Computed values

Formula  Symmetry  Case  Functional  Result
Ni13Pt2  P-1, triclinic  -  r2SCAN+DMFT at 600 K with a fixed double counting, paramagnetic  energy gap from paramagnetic DMFT 0.0 eV; largest single-axis instantaneous local moment from dynamical mean-field theory 1.03 μB; maximum persistent local magnetic moment along one axis in the paramagnetic state (DMFT) 0.34 μB
La2HfO5  P2_1/c, monoclinic  (100) surface plane  r²SCAN  surface energy per unit area 1.2 J m-2